Calculated properties

crystal  space group  case  functional  result
cubic AlAs  F-43m  under uniaxial strain perpendicular to (100), in-plane lattice parameters fixed  r²SCAN  true stress at 1.2% tensile strain 1.39 GPa; true stress at 3% tensile strain 3.42 GPa; true stress at 6% tensile strain 6.65 GPa; true stress at 9% tensile strain 9.68 GPa; true stress at 12% tensile strain 12.5 GPa; true stress at 15% tensile strain 15.0 GPa
Mo  Im-3m  ordered alloy with Li substituting for 1 of 16 Mo atoms, neutral Mo₁₅Li supercell, space group Pm-3m, uniaxial tension along [100], transverse stresses relaxed  r²SCAN  true stress at 1% tensile strain 3.46 GPa; true stress at 2.5% tensile strain 8.24 GPa; true stress at 5% tensile strain 15.1 GPa; true stress at 7.5% tensile strain 20.4 GPa; true stress at 10% tensile strain 24.5 GPa; true stress at 12.5% tensile strain 26.9 GPa